1. reaction Rh(CH2CHCHCH2)(Cp)* → Rh(CH2CHCHCH)(Cp)* + H* on Rh(111) precovered with 10.2 O per nm², 1.57 nm² cell: r2SCAN+rVV10//rev-vdW-DF2 (remark: the same calculation in rev-vdW-DF2 missed its lab check on clean surfaces' barriers; any barrier to entering the layer is left out; the slab's lower magnetic state isn't used) E_TS − E(gas-phase reactant) -0.49 eV
2. reaction Ru(cymene)(tmm)* → Ru(cymene)* + tmm* on Ru(0001) precovered with 5.0 H per nm², 1.59 nm² cell, cymene: p-cymene, tmm: trimethylenemethane: RPBE//rev-vdW-DF2 (remark: the search may have missed a lower arrangement of the layer; any barrier to entering the layer is left out; DFT didn't follow the whole path) E_TS − E(gas-phase reactant) 1.64 eV
3. reaction Ir(EtCp)(cod)* → Ir(cyclo[C(CHCH3)CHCHCHCH])(cod)* + H* on Ir(211) precovered with 7.7 NH per nm², 1.82 nm² cell, cod: 1,5-cyclooctadiene: rev-vdW-DF2 (remark: this method missed its lab check on clean surfaces' barriers) E_TS − E(gas-phase reactant) 0.42 eV